Calculations on an F atom (in CF; bonded to C) of reacted CF2 (split into CF (on O and Zr) and F (on Zr)) on pristine monoclinic ZrO2(-111) (coverage 0.75 per nm²) with r2SCAN+rVV10 (remark: other products may be lower) yield a bond length F-C of 1.34 Å and a height above the adsorbate-free surface's top heavy atom of 2.2 Å.
With r2SCAN+rVV10, we obtain for an F atom (in C5HF6O2; bonded to C; one of 6 alike) of reacted hexafluoroacetylacetone (enol) (split into C5HF6O2 (on Hf) and H (on O)) on hydroxylated monoclinic HfO2(001), with 7.6 bridging OH per nm² (coverage 0.95 per nm²) (remark: other products may be lower) a bond length F-C of 1.34 Å and a height above the adsorbate-free surface's top heavy atom of 5.6 Å.
With r2SCAN+rVV10, we obtain for an F atom (bonded to C; one of 2 alike) of intact adsorbed CF2 on amorphous Al2O3 with 7.2 F atoms/nm² (coverage 0.90 per nm²) (remark: one small patch, and a learned potential made the glass; the surface is metastable, as it has a lower form; at best metastable, as a reacted form is lower) a bond length F-C of 1.28 Å and a height above the adsorbate-free surface's top heavy atom of 0.7 Å.